DFT results

[r²SCAN] Ca2TiSnO6 (space group P21/c, #14): net spin moment = 0.0 μB/atom